We ran r²SCAN on a Zn atom (bonded to 4 O; 2.91 Å from the defect) at interstitial H (charge -1; as a hydroxyl; nearest metals Zn at 2.4 Å, In at 2.7 Å, In at 2.8 Å, Zn at 2.9 Å and In at 2.9 Å) in amorphous InGaZnO<sub>4</sub> with a low mass density of 4.75 g cm⁻³ (remark: not checked against measurements; a learned potential made the glass; metals trap two of the electrons, and in HSE06 such forms are almost never as stable as charge +1; includes a lasting rearrangement of the glass; without the cell's charged background, about 0.2 eV higher per unit of positive charge; with the core hole its sign may differ) and found that its initial-state Zn 1s core-level shift (CLS) from the mean Zn binding energy in the defect-free film is 0.61 eV and its initial-state contribution to the Zn 1s binding energy shift, referenced to the same atom with no defect present is 0.48 eV. We ran HSE on interstitial Ag in α-quartz SiO2 [P3221] (charge +2, spin 1/2, about C2 symmetry, nucleus: O with 2 Si at 1.63 to 1.66 Å and 1 Ag at 2.50 Å, 2.5 Å from the atom with the most spin, mean of 2 alike) and found that its principal component of A(¹⁷O) with the smallest absolute value is -10.0 MHz, its intermediate-magnitude principal value of the ¹⁷O hyperfine tensor is -10.1 MHz, its largest-magnitude principal value of the ¹⁷O hyperfine tensor is -24.1 MHz and its core contribution to the ¹⁷O Fermi contact term is 3.42 MHz. We ran rev-vdW-DF2 on (3-aminopropyl)triethoxysilane adsorbed on Ru(0001), with a quarter layer of O in hcp hollows (2×2) (adsorbed without dissociation, 0.57/nm²) (remark: not checked against measurements) and found that its E<sub>ads</sub> (negative for stable adsorption) is -2.41 eV. We ran rev-vdW-DF2//r2SCAN+rVV10 on the reaction GeH4 → GeH3* + H* (with the H going to the surface's O) on amorphous HfO<sub>2</sub> with 6.7 OH/nm² (slab cell with a surface area of 1.19 nm²) (remark: not checked against measurements; one patch of a glass that a learned potential made; other bonds change too) and found that its reaction energy from the separated reactants to the adsorbed products is 0.40 eV. When the reaction Si-H* + HfCp(OMe)3 → Si-OMe* + HfH(C5H5)(OMe)2 (HfCp(OMe)3 = (cyclopentadienyl)trimethoxohafnium) on H-terminated Si(100)-(2×1), one H per surface dimer atom (slab cell with a surface area of 1.18 nm²) is calculated with optB88-vdW//r2SCAN+rVV10 (remark: r2SCAN+rVV10 missed its lab check on barriers; the saddle covers only part of the step), the energy barrier with respect to the adsorbed state is 0.66 eV and the E<sub>TS</sub> − E(separated reactants) is -0.06 eV. When the reaction H* + H* → H2(g) (recombinative desorption) at neighbouring atoms of two dimers in one row (Ge-H and Ge-H) on H/Ge(001)-(2×1) (lateral cell area of 2.56 nm²) is calculated with HSE06-D3(BJ)//r2SCAN+rVV10 (remark: r2SCAN+rVV10 missed its lab check on barriers), the E<sub>a</sub> is 1.72 eV and the backward barrier from the adsorbed products is 0.09 eV.